Calculated properties

## AgPdTi₈Zn₂ in I4/mmm, No. 139, -0.5% strain applied along the [001] axis
PBEsol results
density of states within about 0.4 eV of the Fermi level: 0.761 states/eV per atom
energy relative to the unstrained cell: 0.093 meV/atom
uniaxial stress, positive in tension: -0.241 GPa

## CaO₈Pd₄ in R-3m, No. 166
LDA results
density of states within about 0.4 eV of the Fermi level: 0.754 states/eV per atom

## Ag₈In₃ in C2/m, No. 12
PBEsol results
density of states within about 0.4 eV of the Fermi level: 0.271 states/eV per atom

## CoFe₄Ni₁₅ in P4/mmm, No. 123
HISS results
density of states within about 0.4 eV of the Fermi level: 0.162 states/eV per atom
spin polarisation near the Fermi level: 10.47 %
largest spin moment on one atom: 3.594 μB

## As₂Se₂TiZr in Imm2, No. 44
LDA results
density of states within about 0.4 eV of the Fermi level: 0.235 states/eV per atom

## C₆GeSi₅Sn₂ in R3m, No. 160
PBEsol results
density of states within about 0.4 eV of the Fermi level: 0.107 states/eV per atom

## WPtGe in Pnma
AM05 results
density of states within about 0.4 eV of the Fermi level: 0.638 states/eV per atom

## CCr₄P₃ in C2, No. 5, under an applied pressure of 12 GPa
optB88-vdW results
density of states within about 0.4 eV of the Fermi level: 0.617 states/eV per atom

## Au₂CrPt₉ in P4/mmm, No. 123, with the lattice vectors of CrPt₉Cu₂
HSE06 results
density of states within about 0.4 eV of the Fermi level: 0.590 states/eV per atom
spin polarisation near the Fermi level: 3.52 %
largest spin moment on one atom: 3.039 μB

## ordered Sn₀.₅Ge₀.₅Pb₂ in P-3m1, No. 164, under an applied pressure of 2 GPa
LAK results
density of states within about 0.4 eV of the Fermi level: 0.219 states/eV per atom

## ErMoO₄ in I4₁/amd, No. 141
r2SCAN+SOC results
remark: doubtful
density of states within about 0.4 eV of the Fermi level: 0.714 states/eV per atom
largest spin moment on one atom: 2.596 μB
largest orbital moment on one atom, in size: 1.049 μB

## In₄LaRh₂Y in C2/m, No. 12, under an applied pressure of 3 GPa
optPBE-vdW results
density of states within about 0.4 eV of the Fermi level: 0.532 states/eV per atom

## ordered SnS₁.₇₅Te₀.₂₅ in P3m1, No. 156, with the lattice vectors of W₄S₇Te
rVV10 results
remark: doubtful: the cells may differ in a second way, such as a distortion that only some of them made, so their differences needn't come from the stated change
density of states within about 0.4 eV of the Fermi level: 0.404 states/eV per atom

## Co₃IrNi in Imm2, No. 44, +1% (010) biaxial strain
SOGGA results
density of states within about 0.4 eV of the Fermi level: 1.318 states/eV per atom
largest spin moment on one atom: 1.645 μB

## O₃PbV in Pnma, No. 62, with the lattice vectors of CaVO₃
PBEsol results
remark: doubtful
density of states within about 0.4 eV of the Fermi level: 0.348 states/eV per atom

## C₃Ti₃V in Cmcm, No. 63
HISS results
density of states within about 0.4 eV of the Fermi level: 0.281 states/eV per atom

## In3Al3P5Sb in P3m1, +3% biaxial strain in the (10-10) plane
PBEsol results
density of states within about 0.4 eV of the Fermi level: 0.123 states/eV per atom
energy relative to the unstrained cell: 15.80 meV/atom
mean in-plane stress, positive in tension: 3.445 GPa

## CrNbW in P-4m2, No. 115
r²SCAN results
density of states within about 0.4 eV of the Fermi level: 0.925 states/eV per atom

## Rh4AuMg3 in I41/amd, at 5 GPa
r²SCAN results
density of states within about 0.4 eV of the Fermi level: 0.775 states/eV per atom

## Ge₆HfNi₆ in P6/mmm, No. 191, -0.75% (0001) biaxial strain
LDA results
density of states within about 0.4 eV of the Fermi level: 0.590 states/eV per atom

## Ga7P2Bi4Sb in R3m
HLE17 results
density of states within about 0.4 eV of the Fermi level: 0.094 states/eV per atom

## WCo4NiSi9 in R3m, -3.6% uniaxial strain along [1-100]
r²SCAN results
density of states within about 0.4 eV of the Fermi level: 0.320 states/eV per atom
energy relative to the unstrained cell: 13.58 meV/atom
uniaxial stress, positive in tension: -9.340 GPa

## Al₂Co₆Mg₃Si in Immm, No. 71, under an applied pressure of 1.5 GPa
PBEsol results
density of states within about 0.4 eV of the Fermi level: 0.654 states/eV per atom

## CdMnNi₂ in I4/mmm, No. 139, with the lattice vectors of MnCdAl₂
HSE12s results
density of states within about 0.4 eV of the Fermi level: 0.326 states/eV per atom
spin polarisation near the Fermi level: -13.62 %
largest spin moment on one atom: 4.609 μB

## GePd₂SiTa₂ in Pmc2₁, No. 26
PBEsol results
density of states within about 0.4 eV of the Fermi level: 0.525 states/eV per atom

## CrNi in P4/mmm, No. 123, with the lattice vectors of CrPt
LDA results
density of states within about 0.4 eV of the Fermi level: 1.508 states/eV per atom
largest spin moment on one atom: 1.944 μB
magnetocrystalline anisotropy (positive for an easy axis): 0.032 meV/atom
magnetocrystalline anisotropy per volume (positive for an easy axis): 0.382 MJ/m³
orbital moment of the most magnetic element: -0.011 μB

## Cl₃FeRb in Pm-3m, No. 221, +0.75% strain applied along the [001] axis
LDA+U results
remark: doubtful: the average over energy may be far from the value at the Fermi level itself, and can even change the other way
density of states within about 0.4 eV of the Fermi level: 0.822 states/eV per atom

## Ge₂Ta in Pnma, No. 62, +1.5% strain applied along the [100] axis
HSE06 results
density of states within about 0.4 eV of the Fermi level: 0.361 states/eV per atom

## Ge2Cu3ZnO6 in P4mm, on the lattice of Ge2Sn3ZnO6
r2SCAN+rVV10 results
density of states within about 0.4 eV of the Fermi level: 0.234 states/eV per atom
spin polarisation near the Fermi level: -13.21 %

## Se₈TaZr₃ in R-3m, No. 166
r2SCAN+rVV10 results
density of states within about 0.4 eV of the Fermi level: 0.319 states/eV per atom

## Co₅IrNi in Cmmm, No. 65, +1% (100) biaxial strain
PBEsol results
density of states within about 0.4 eV of the Fermi level: 1.263 states/eV per atom
spin polarisation near the Fermi level: -36.20 %
largest spin moment on one atom: 1.703 μB
energy relative to the unstrained cell: 2.087 meV/atom
mean in-plane stress, positive in tension: 2.952 GPa

## AlCu₄GaO₇ in P6₃/mmc, No. 194
PBEsol results
density of states within about 0.4 eV of the Fermi level: 0.728 states/eV per atom
spin polarisation near the Fermi level: -22.66 %
largest spin moment on one atom: 0.431 μB